LiBeP in P4/nmm by HSE06 hybrid DFT => lattice thermal conductivity along the most conductive direction at room temperature from the Boltzmann transport equation with HSE06 11.30 W m-1 K-1
Sc₆Ni₂Si in Immm by r2SCAN meta-GGA => intermediate principal plasma energy normalized to the largest 0.99, solar-weighted absorptance of a planar surface 44 %, T_vis (daylight, 10 nm thick film) 27 %, localised surface plasmon Q factor (−ε_1/ε_2) for 633 nm light 0.04, reflectance at 633 nm 52 %, ΔR between polarizations at 633 nm 10 points
CuNi₃O₆ in R3 by r2SCAN meta-GGA => ρ 6.18 g cm⁻³, formation energy with respect to competing phases 15 meV/atom, atomization energy per atom 4.45 eV atom⁻¹, density of states at the Fermi energy 0.22 per eV per atom
Mg₂In₂Se₄S in P3̄m1 by r2SCAN meta-GGA => B_0 28 GPa
MnIrBr₆ in R3̄ by r2SCAN meta-GGA => V/N 25.7 A^3/atom
Cu3ZnV4O14 in P1 by Boltzmann equation in r2SCAN+U => relative contribution of phonon coherences to the lattice thermal conductivity at room temperature (BTE, r2SCAN+U) 42.50 %, mean fractional linewidth ⟨Γ/ω⟩ at room temperature from the r2SCAN+U phonon Boltzmann equation 5.67 %
Y₅ZnTe₄ in I4/m by phonons alone in r2SCAN, at 300 K => r2SCAN electron mean free path at room temperature 8.0 nm
TlSe-type InGaSe₂ in I4/mcm, (110) face by r2SCAN+rVV10 => valence band maximum below the vacuum level 4.67 eV
WAl₁₂ in Im3̄ by r2SCAN meta-GGA => V/N 16.5 A^3/atom
CdSnAsP in I2₁2₁2₁ by r2SCAN meta-GGA => ΔE_f -0.19 eV atom⁻¹
CaCu₄Ga in P6̄m2 by r2SCAN meta-GGA => ħω_p (r²SCAN) 6.52 eV, r2SCAN square-wire resistivity ρ (w = 8 nm, T = 300 K) 11.4 uOhm cm, phonon contribution to the resistivity at 77 K (Ziman formula, r2SCAN meta-GGA) 1.59 uOhm cm, electron transport lifetime τ_tr at room temperature (Drude model, r2SCAN) 13.1 fs, phonon-limited (1/ρ)(dρ/dT) at room temperature from r2SCAN 0.353 % per K, resistivity anisotropy ρ_max/ρ_min (r2SCAN) 1.95
CdZnSb₂ in P2₁2₁2₁ by Boltzmann equation in r2SCAN+rVV10 => proportion of κ_L due to wave-like phonon tunnelling at room temperature (Boltzmann equation, r2SCAN) 13.54 %, r2SCAN Boltzmann-transport lattice thermal conductivity anisotropy (highest/lowest direction) at room temperature 1.26, worst-direction phonon thermal conductivity k_ph at room temperature (Boltzmann transport, r2SCAN) 0.96 W m-1 K-1, mean fractional phonon linewidth at room temperature from r²SCAN Boltzmann transport calculations 5.43 %, direction-averaged lattice thermal conductivity κ_L at room temperature from dispersion-corrected r2SCAN 1.1 W m-1 K-1
CaVO₂ in Fd3̄m by r2SCAN+U => net spin moment 0.00 Bohr magnetons per atom
SmB₆O₈[B(OH)₃](OH)₅ in P1̄ by HSE06 hybrid DFT (remark: 4f levels left out) => calculated energy gap 7.82 eV
BeZnGe₂As₄ in I4̄2m by HSE06 hybrid DFT => calculated smallest direct gap 0.72 eV, ρ 5.11 g cm⁻³, formation energy with respect to competing phases 17 meV/atom
Tl₂HgSnS₄ in I4̄2m, (110) face by r2SCAN+rVV10 => specific surface energy 0.28 J/m^2
La₄Bi₂O in I4/mmm, (001) face by r2SCAN meta-GGA => vacuum work function 2.10 eV
MnPt in P4/mmm by r2SCAN meta-GGA => largest site-resolved magnetic moment 4.05 μ_B, saturation magnetisation μ_0M_s 0.00 T, spin polarization ratio at the Fermi energy (absolute value) 0.00 %, energy gain of the FM state over the most stable alternative spin configuration -182 meV per magnetic atom; vs lab value: ordered moment = 4.3 μB (tetragonal, for Mn, 290 K)
RbSm3F10 in Fm-3m by HSE06 hybrid DFT (remark: 4f levels left out) => calculated smallest direct gap 9.00 eV, calculated electronic band gap E_g with SOC included 8.99 eV
NaFe₂Mo₂O₈(OH)·H₂O in Cm by time-dependent r2SCAN => main peak position of the TDDFT energy-loss function 21.9 eV
BaMnTeO₆ in P3̄1c by r2SCAN meta-GGA => ρ 5.25 g cm⁻³, formation energy with respect to competing phases -66 meV/atom, atomization energy per atom 4.77 eV atom⁻¹
LaBi₃Ni₄O₁₂ in P1 by Boltzmann equation in r2SCAN+U => relative contribution of phonon coherences to the lattice thermal conductivity at room temperature (BTE, r2SCAN+U) 20.49 %, mean fractional linewidth ⟨Γ/ω⟩ at room temperature from the r2SCAN+U phonon Boltzmann equation 2.86 %
Ba₅B₄O₁₀F₂ in C2/c by HSE06 hybrid DFT => calculated energy gap 6.34 eV
CaLu₂O₄ in Cmcm, gap: own, wavelength: 589, thickness: 500 by r2SCAN with independent particles and PBE0's gap, at 589 nm => real part of the refractive index at 589 nm (provided the direct gap exceeds the photon energy) 1.91, double refraction at 589 nm (if that is longer than the direct-gap wavelength) 0.068
α-Al₂O₃ by r2SCAN meta-GGA => total (electronic + ionic) dielectric constant 9.9; vs lab value: static permittivity = 10 (corundum, microwave ceramic)
BaTi₆O₁₃ in P1̄, gap: HSE06, wavelength: 589, thickness: 500 by r2SCAN meta-GGA => calculated Kane energy parameter of the lowest vertical band-to-band transition 0.00 eV
Sc2InN in P63/mmc by r2SCAN meta-GGA => rms Fermi velocity 4.63 10⁵ m/s, plasma energy along the a direction 5.01 eV, plasma frequency for light polarized along b 5.01 eV, plasma frequency ω_p along c 1.88 eV
Ti₆In₂H in Fm3̄m by r2SCAN meta-GGA => net spin moment 0.00 Bohr magnetons per atom
BiMg₂VO₆ in Cmcm by the Bethe-Salpeter equation for an X-ray absorption spectrum (on r2SCAN's bands) (remark: at one of O's 3 sites) => Bethe–Salpeter O 1s photoabsorption cross section at the lowest-energy peak 2.93 Mb
Nb₁₃In₃ in Amm2, (001) face by r2SCAN meta-GGA => specific surface energy 1.81 J/m^2
Y₂MgSn₂ in P4/mbm by r2SCAN meta-GGA => modulus of rigidity (G) 46 GPa, Young's modulus (Y) 112 GPa
Mg₄CdSe₅ in I4̄, temperature: 300, mass of: Mg, mass: 112.4 by Boltzmann equation in r2SCAN+rVV10, with Mg's mass set to 112.4 => share of κ_lat due to interband phonon tunnelling at room temperature (r2SCAN, Boltzmann equation, mass substitution on one element) 1.65 %, four-phonon scattering fraction for heat-carrying modes at room temperature from the Boltzmann transport equation with r2SCAN and an altered atomic mass for one element 17.5 %, mean free path above which phonons carry half of the heat at room temperature (Boltzmann transport equation, r²SCAN, altered mass for one element) 191.6 nm, κ_ph,a (300 K, r2SCAN BTE, modified mass for one atomic species) 10.48 W m-1 K-1, κ_L along b at room temperature (r2SCAN, phonon BTE, modified mass for one element) 10.48 W m-1 K-1, phonon thermal conductivity in the c direction at room temperature from the BTE with r2SCAN force constants and one element assigned a different mass 9.40 W m-1 K-1